gaseous OsO3F2⁺ (doublet, cation of: difluorotrioxoosmium) was studied in ωB97X-D3(BJ), where its shortest Os–O bond length (central atom to ligand) equals 1.638 angstrom, its largest Os–O separation between centre and ligand equals 1.810 angstrom, its shortest Os–F bond length (central atom to ligand) equals 1.815 angstrom, its largest Os–F separation between centre and ligand equals 1.833 angstrom, its angle F-Os-F equals 82 ° and its smallest angle between Os–F and Os–O bonds at the same Os atom equals 80 °.